First-principles data

When R3m MoS2(0001) on P63/mmc K3P(0001) is calculated with r²SCAN+rVV10, the work of separation is 0.54 J m⁻², the shortest distance across the interface is 3.19 Å and the interface dipole is 2.76 eV.
We ran r²SCAN with HSE06 band edges on a film of Zr<sub>3</sub>Au on O-terminated diamond(001) (remark: this method failed its lab check) and found that its n-type SBH is 3.24 eV and its p-type SBH is 2.06 eV.
When F-43m GaN(100) on P63/mmc BaAgP(10-10) is calculated with r²SCAN+rVV10 with HSE06 band edges, the valence band offset of GaN with respect to BaAgP is -2.11 eV and the conduction band offset of GaN with respect to BaAgP is 0.16 eV.
When GeTe(100) (Fm-3m)/CaPdF<sub>6</sub>(11-20) (R-3) is calculated with r²SCAN+rVV10, the work of separation is 1.18 J m⁻², the shortest distance across the interface is 1.81 Å and the interface dipole is -2.60 eV.
We ran HSE06 + spin-orbit coupling on In<sub>0.5</sub>Ga<sub>0.5</sub>P/AlAs, coherently strained to (001)-oriented In<sub>0.5</sub>Ga<sub>0.5</sub>P and found that its conduction band offset of AlAs with respect to In<sub>0.5</sub>Ga<sub>0.5</sub>P is -0.036 eV, its valence band offset of In<sub>0.5</sub>Ga<sub>0.5</sub>P with respect to AlAs is 0.084 eV, its calculated band gap E<sub>g</sub> of In<sub>0.5</sub>Ga<sub>0.5</sub>P is 1.936 eV and its calculated band gap E<sub>g</sub> of AlAs is 1.985 eV.
When amorphous Sc0.5Si0.5O1.5N0.17 on GaN is calculated with r²SCAN with hybrid band edges (remark: a learned potential made the glass), the valence band offset of GaN with respect to Sc<sub>0.5</sub>Si<sub>0.5</sub>O<sub>1.5</sub>N<sub>0.17</sub> is 0.619 eV.
When P6/mmm YB2(10-10) on P-3m1 AgScSe2(10-10) is calculated with r²SCAN+rVV10 (remark: this method failed a lab check: work of separation), the work of separation is 1.79 J m⁻².
When LaLuO<sub>3</sub>(100) (Pnma) covered by BaSnO<sub>3</sub>(110) (Pm-3m) is calculated with r²SCAN+rVV10 with HSE06 band edges, the valence band offset of BaSnO<sub>3</sub> with respect to LaLuO<sub>3</sub> is -0.30 eV and the conduction band offset of BaSnO<sub>3</sub> with respect to LaLuO<sub>3</sub> is -4.28 eV.
When ZrRu(100) (Pm-3m)/Ca<sub>2</sub>Ta<sub>2</sub>O<sub>7</sub>(100) (Fd-3m) is calculated with r²SCAN+rVV10 (remark: this method failed a lab check: work of separation), the work of separation is 2.31 J m⁻².
We ran r²SCAN+rVV10 on CdSnP<sub>2</sub>(110) (I-42d) covered by InGaAs<sub>2</sub>(100) (P-4m2) [zincblende (110)] (remark: not checked against measurements) and found that its valence band offset of InGaAs<sub>2</sub> with respect to CdSnP<sub>2</sub> is 0.38 eV and its conduction band offset of InGaAs<sub>2</sub> with respect to CdSnP<sub>2</sub> is -0.22 eV.
We ran r2SCAN on a film of TiS on Si(110) and found that its γ<sub>int</sub> is 1.41 J m⁻².
We ran HSE06 + spin-orbit coupling on In<sub>0.125</sub>Al<sub>0.875</sub>N/AlN, coherently strained to (0001)-oriented GaN and found that its conduction band offset of AlN with respect to In<sub>0.125</sub>Al<sub>0.875</sub>N is 0.763 eV, its calculated band gap E<sub>g</sub> of In<sub>0.125</sub>Al<sub>0.875</sub>N is 4.338 eV and its calculated band gap E<sub>g</sub> of AlN is 5.080 eV.
We ran r²SCAN+rVV10 on Sb<sub>2</sub>Se<sub>3</sub>(100) (Pnma)/LaP(100) (Fm-3m) and found that its work of separation is 0.45 J m⁻², its shortest distance across the interface is 3.02 Å and its interface dipole is 0.46 eV.
When ScAs(100) (Fm-3m)/BaTiO<sub>3</sub>(100) (P4mm) is calculated with r²SCAN+rVV10 (remark: this method failed a lab check: work of separation), the work of separation is 1.32 J m⁻².
When a Pd<sub>4</sub>Se(100) (P-42<sub>1</sub>c) contact on MgAs<sub>4</sub>(101) (P4<sub>1</sub>2<sub>1</sub>2) is calculated with r²SCAN+rVV10 with HSE06 band edges (remark: this method failed a lab check: a barrier's change between two metals on one substrate), the n-type SBH is 0.72 eV and the p-type SBH is 0.68 eV.
We ran r²SCAN+rVV10 on La<sub>3</sub>TaO<sub>7</sub>(110) (Cmcm)/CaIn<sub>2</sub>P<sub>2</sub>(0001) (P6<sub>3</sub>/mmc) and found that its work of separation is 0.91 J m⁻², its shortest distance across the interface is 2.03 Å and its interface dipole is -0.84 eV.